crystal & case & functional & result \\
\hline
product complex (PC) of WCl$_5$(g) + Si(OSiH$_3$)$_3$(g) → WCl$_4$(g) + SiCl(OSiH$_3$)$_3$(g) & triplet; second reactant: a molecular model of an E′ centre, which is a threefold Si with an unpaired electron; surface modeled: silica & ωB97X-D3(BJ) & r(W–Cl) of the scissile bond 2.63 Å; MBO(W–Cl) for the bond broken during the reaction 0.34; d(Si–Cl) for the bond formed by the reaction 2.10 Å; silicon-chlorine bond order from Mayer analysis for the bond that the reaction forms 0.93 \\
transition state of the gas-phase protolysis WO2Cl2 + (CH3)3CNH2 → WO2((CH3)3CNH)Cl + HCl & on the singlet potential energy surface & ωB97X-D3(BJ) & breaking W–Cl bond length 3.09 Å; Mayer bond order of the breaking W–Cl bond 0.25; breaking H–N bond length 1.49 Å; Mayer bond order of the breaking H–N bond 0.22; length of the forming W–N bond 2.02 Å; W–N Mayer bond order (forming bond) 0.87 \\